Computed values

1. TiMn₆Ge₆ (space group P6/mmm): r2SCAN perceptual lightness L* 78, CIELAB a* (+ red, − green) 1, b* (CIELAB color) 4, chroma C* 5
2. Sc4SiC2Bi (space group P-6m2): r2SCAN perceptual lightness L* 77, CIELAB a* (+ red, − green) 0.00, b* (CIELAB color) 4, chroma C* 4
3. RuRhP (space group F4̄3m): r2SCAN perceptual lightness L* 76, CIELAB a* (+ red, − green) 2, b* (CIELAB color) 2, chroma C* 3
4. V₄Mo₃Al (space group P4/mmm): r2SCAN perceptual lightness L* 81, CIELAB a* (+ red, − green) 3, b* (CIELAB color) 0.00, chroma C* 3
5. TiCu₅Zn₂ (space group I4/mmm): r2SCAN perceptual lightness L* 78, CIELAB a* (+ red, − green) 1, b* (CIELAB color) -5, chroma C* 5
6. Lu₃GaSe₂ (space group Immm): r2SCAN perceptual lightness L* 67, CIELAB a* (+ red, − green) 3, b* (CIELAB color) 3, chroma C* 4
7. Mn₅GaS₈ (space group F4̄3m): r2SCAN perceptual lightness L* 57, CIELAB a* (+ red, − green) -9, b* (CIELAB color) -5, chroma C* 10
8. Rh₂WO₆ (space group P4₂/mnm): r2SCAN perceptual lightness L* 70, CIELAB a* (+ red, − green) -5, b* (CIELAB color) 5, chroma C* 7
9. Zr₂Pd₃Zn (space group P4mm): r2SCAN perceptual lightness L* 74, CIELAB a* (+ red, − green) -1, b* (CIELAB color) 5, chroma C* 5
10. Y6Ag5Bi (space group Immm): r2SCAN perceptual lightness L* 72, CIELAB a* (+ red, − green) 2, b* (CIELAB color) 5, chroma C* 5
11. Zr₃Ag (space group Pm3̄n): r2SCAN perceptual lightness L* 85, CIELAB a* (+ red, − green) 0.00, b* (CIELAB color) 5, chroma C* 5
12. CaPd₂Pt (space group R3̄m): r2SCAN perceptual lightness L* 82, CIELAB a* (+ red, − green) 1, b* (CIELAB color) 5, chroma C* 5